[DFT (r2SCAN)] ZrO2 (Pca21), polar orthorhombic structure, axes b < c < a, in tension along [010], other stresses relaxed: E_strain at tensile strain ε = 13.8% = 198.2 meV/atom, E_strain at tensile strain ε = 15% = 229.1 meV/atom, E_strain at tensile strain ε = 16.2% = 259.4 meV/atom, E_strain at tensile strain ε = 17.5% = 288.0 meV/atom
[harmonic transition-state theory on optB88-vdW//rev-vdW-DF2] Co(CO)3(NO)(ads) → Co(CO)3(ads) + NO(ads) on CoSi2(111) (Si termination, I precoverage 5.4 nm⁻²), in-plane cell area 1.12 nm² (remark: the same calculation in rev-vdW-DF2 missed its lab check on clean surfaces' barriers; only an estimate, as no saddle converged; may be too fast, as any rise to the separated fragments isn't counted): 200 °C forward rate constant, log10(k/s⁻¹) = -1.5, 300 °C forward rate constant, log10(k/s⁻¹) = 0.8, 400 °C forward rate constant, log10(k/s⁻¹) = 2.4, base-10 logarithm of the reaction probability per incident gas molecule at 300 °C, if not blocked by the layer = -12.4
[hybrid DFT (HSE06)] interstitial H near the interface of Al2O3 on Ge(001), 1.8 Å into the amorphous Al2O3 from interface 1, the upper (001) face of Ge against Al2O3, bonded to 1 O at charge +1, bonded to 1 O at charge -1, Fermi level at the VBM of Ge, against H2 molecules (remark: one site in one model; the H stays a proton, with its electrons on the stack's own atoms; not checked against measurements): defect formation energy E_f for q = -1 = 0.19 eV
[DFT (PBEsol)] α-cristobalite SiO2(101) surface with 4.9 single silanol groups per nm², band of the antisymmetric Hf-N stretch of N bonded to two C and Hf (mixed with the rock of CH3 bonded to N; symmetric N-C stretch of CH3 bonded to N; one mode per cell) at the reacting site after the step O-H* + HfCp(NMe2)3 → O-Hf(NMe2)3* + CpH, in-plane cell area of 1.6 nm² (remark: such values missed their lab check in r2SCAN+rVV10; the product may have lower forms): wave number (harmonic) = 513 cm^-1
[B3LYP-D4/C-PCM] second intermediate in the aqueous cleavage of the Si-N bond of Si(SiH3)(NH2)2-NHSiH3 (a cluster model of silicon-rich nitride) by HF with H3O⁺, 3 further explicit waters, etchant at 1 mol/L, its parts already together, associative path; at this point: adduct: Si–O bond distance (new bond) = 1.669 Å, angle between the newly formed bond and the leaving-group bond = 121 degrees
[PBEsol ΔSCF on r2SCAN+rVV10 geometries] clean AlN(10-10) slab, I atom (in H2ISi; bonded to Si, and to Al of the surface) of reacted SiH2I2 (split into H2ISi (on Al and N) and I (on Al)), adsorbed at an areal density of 1.08/nm² (remark: not checked against measurements; other products may be lower): I 3d5/2 core-electron binding energy shift (ΔCEBE) relative to I bound to Si in an isolated SiH2I2 molecule = -1.34 eV
[rev-vdW-DF2] reaction Al(CH3CH(CH2)CH3)(acac)* → Al(CH3CH(CH2)CH3)* + acac* on Al/Cu-terminated η2-CuAl(001) (axes b < c < a), acac: acetylacetonate: dTS(Al-O), breaking bond = 3.06 Å, ν_imag of the transition state (magnitude, slab frozen) = 36 cm^-1, ZPVE correction to the forward barrier height = -0.02 eV
[DD-PBE0 on HSE06 geometries] hexagonal La2O3, Sb at the La position (SbLa), charge -1, spin 1/2, about Cs symmetry, nucleus: La with 7 O at 2.33 to 2.79 Å, 3.93 Å from the atom with the most spin (remark: this charge is never the stable one; the isotropic part lacks core polarization): isotropic part of the ¹³⁹La hyperfine tensor = 7.46 MHz, anisotropic ¹³⁹La hyperfine coupling constant b (A∥ = a + 2b) = 1.77 MHz
[LAK on r2SCAN geometries] amorphous In-Ga-Zn-O (In:Ga:Zn = 1:3:2), O atom (bonded to 2 Ga and 1 Zn; to 2 Ga and 2 Zn without the defect; 2.90 Å from the defect) at an O vacancy (charge +2; the missing O was bonded to 2 Ga and 1 Zn; nearest metals Ga at 1.9 Å, Zn at 2.6 Å, Ga at 2.6 Å, Ga at 3.3 Å and Zn at 3.4 Å) (remark: such values missed their lab check; a learned potential made the glass): C_Q (e²qQ/h) of ¹⁷O = 4.89 MHz
[optB88-vdW//rev-vdW-DF2] adsorbed SiCl4 → adsorbed SiCl3 + adsorbed Cl on Co/Si-terminated CoSi(100) bearing 3.2 Me-amd ligands per nm², 1.56 nm² cell, Me-amd: N,N'-dimethylacetamidinate (remark: the same calculation in rev-vdW-DF2 missed its lab check on clean surfaces' barriers; the layer has a lower arrangement that the search missed; the barrier may be too low, as DFT didn't follow the whole path; a lower path may have been missed): forward barrier Ea,fwd, referenced to the adsorbed reactant = 0.34 eV
[r2SCAN with HSE06 band edges] w-InN, Rh at the In position (RhIn), μi = μi(pure element) for every species (remark: an unsure finite-size correction; not checked against measurements): formation energy with the Fermi level at midgap = 1.65 eV, most stable charge state with the Fermi level at midgap = 2 e
[DD-PBE0 on HSE06 geometries] rutile SnO2 (P4_2/mnm), Au at the Sn position (AuSn), charge -1, spin 1, about D2h symmetry, nucleus: Sn with 6 O at 2.02 to 2.08 Å, 3.73 Å from the atom with the most spin, mean of 4 alike (remark: the ground state is unsure; the isotropic part lacks core polarization): Fermi contact term of the ¹¹⁹Sn hyperfine interaction = -47.0 MHz, A_dip(¹¹⁹Sn) (A∥ = A_iso + 2A_dip) = -3.33 MHz
[RPBE//r2SCAN+rVV10] bare Ge(100), with buckled dimers (p(2×2)), reaction H2S → SH* + H* (dissociative adsorption), 1.28 nm² cell (remark: r2SCAN+rVV10 missed its lab check on barriers): Ea from the adsorbed state = 0.24 eV, saddle-point energy relative to the separated reactants = -0.02 eV, reverse activation energy = 0.82 eV
[ωB97M-V/SMD//B3LYP-D4 with 12 explicit outer waters] aqueous [Fe(H3SiO4)2(H2O)4], octahedral, quintet, ligand bound by 2 O, protonated at O ×6; ligand, in any protonation state: silicate: total IAO charge of the explicit outer hydration shell = 0.08 e
[BEEF-vdW on rescaled rev-vdW-DF2 geometries] Zr in place of one Si atom in the top plane of the Si-terminated MnP-type RhSi(011) surface, axes b < a < c (remark: the same calculation in rev-vdW-DF2 missed its lab check on pure metals; reference state: a whole plane shifted sideways, so it may depend on the slab's size): segregation energy relative to the equivalent site 4.2 Å below the surface (negative if this site is favored) = -1.04 eV
[DFT (r2SCAN)] As dangling-bond centre with one As, one Ga and one In neighbour near the interface of Al2O3 and As-terminated In0.5Ga0.5As(001), 1.3 Å into the In0.5Ga0.5As from interface 1, the upper As-terminated (001) face of In0.5Ga0.5As against Al2O3, total charge -1, reaction: As-H → bare As + H in a nearby bond (remark: one path at one site in one model; the bonds that change differ from those named; an end point may not be fully relaxed; may include a change elsewhere in the stack; the path dips below its end; not checked against measurements): energy of the final state relative to the neutral passivated site alone and an electron at the conduction edge of In0.5Ga0.5As = 0.81 eV
[DFT (r2SCAN)] amorphous In-Ga-Zn oxide (In:Ga:Zn = 2:1:3), Ga atom (bonded to 4 O; 3.73 Å from the defect) at an O vacancy (charge 0; the missing O was bonded to 2 In and 2 Zn; nearest metals In at 1.6 Å, Zn at 1.8 Å, In at 2.3 Å, Zn at 2.5 Å and Zn at 3.4 Å) (remark: such values missed their lab check; a learned potential made the glass): quadrupole interaction constant C_Q of the ⁷¹Ga nucleus = -8.8 MHz, η (EFG) = 0.53
[hybrid DFT (HSE06)] monoclinic HfO2 (P21/c), Mg on Hf's site next to Sn on Hf's site, charge -1, spin 1/2, about C1 symmetry, nucleus: O with 1 Sn at 2.04 Å and 2 Hf at 2.07 to 2.18 Å, 2.72 Å from the atom with the most spin (remark: this charge is never the stable one): isotropic ¹⁷O HFCC = -7.77 MHz, anisotropic part b of the ¹⁷O hyperfine interaction (A∥ = a_iso + 2b) = -7.06 MHz, ¹⁷O CQ = -4.05 MHz, quadrupole asymmetry parameter = 0.56, net spin within the atom's Voronoi cell = 0.037 electrons, s contribution to the site's PAW-sphere spin magnetisation = 0.001 electrons
[G0W0@ωB97X-D3(BJ)//ωB97X-D3(BJ)] gaseous RuCp(SiH3)(CO)2, name: dicarbonyl(cyclopentadienyl)(silyl)ruthenium (remark: not checked against measurements): IE of occupied level 13, numbered from the top with degenerate levels merged = 15.4 eV, IE of occupied level 14, numbered from the top with degenerate levels merged = 15.7 eV, IE of occupied level 15, numbered from the top with degenerate levels merged = 17.2 eV, IE of occupied level 16, numbered from the top with degenerate levels merged = 18.3 eV, IE of occupied level 17, numbered from the top with degenerate levels merged = 18.5 eV, IE of occupied level 18, numbered from the top with degenerate levels merged = 18.8 eV
[DFT (r2SCAN)] Al2 Pt1 (Fm-3m), CaF2-type lattice, uniaxial strain perpendicular to (111), no lateral (Poisson) relaxation: lowest vibrational frequency of a small supercell strained 18% in tension (rigid translations removed, imaginary shown as negative) = 0.79 THz
[HSE06 on r2SCAN+rVV10 geometries] Sn-substituted Pbca Hf0.5Zr0.5O2 (antipolar orthorhombic), Sn/(all cations) = 6.25%, in-plane lattice fixed to the polar phase's (111) plane at -2% biaxial strain, most stable orientation of this phase, one Hf15Zr15Sn2O64 special quasirandom structure (remark: not checked against measurements): E_HOMO − E_HOMO(polar Pca2_1 film), anion-aligned = -0.13 eV, CBM relative to the polar Pca21 film's CBM, anion-aligned = -0.07 eV
[r2SCAN with HSE06 band edges] Aurivillius-phase SrBi2Ta2O9 (Cmc21), B on Sr's site, in the growth that favours it most, with chemical potentials relative to the elements of -3.26 eV for B and -5.01 eV for Sr (remark: not checked against measurements): E_f(q = +1, EF = E_VBM) = -0.83 eV, formation energy with the Fermi level at midgap = 1.05 eV
[r2SCAN ΔSCF] monoclinic HfO2(001) sandwiched between Ti3AlC(001) electrodes, Hf atom (bonded to 5 O at 2.07 to 2.72 Å and 1 C at 2.20 Å; bonded to the added C; 2.7 Å into the monoclinic HfO2(001) from the electrode's outer plane) at C on O's site (1.5 Å outside the electrode's outer plane) in a stack (remark: atoms' shifts narrowly missed their lab check; one small model of the interface; atoms move off their sites; the stack's own moments are left out; a final state screened by an electron from the metal, up to 1 eV under the poorly screened one; the oxide's binding energies are probably too high): EB^F(Hf 4f, solid) − EB^V(Hf 4f, HfF4 gas) = -9.13 eV
[DFT (r2SCAN)] a-InGaO (In:Ga = 1:1), Ga atom (bonded to 5 O; 3.82 Å from the defect) at an O vacancy holding one H (charge -1; as H on metal; the missing O was bonded to 1 In and 2 Ga; nearest metals Ga at 1.6 Å, Ga at 1.6 Å, In at 2.3 Å, In at 3.4 Å and Ga at 3.6 Å) (remark: such values missed their lab check; a learned potential made the glass; metals trap two of the electrons, and in HSE06 such forms are almost never as stable as charge +1): quadrupole interaction constant C_Q of the ⁷¹Ga nucleus = 13.8 MHz, η (EFG) = 0.42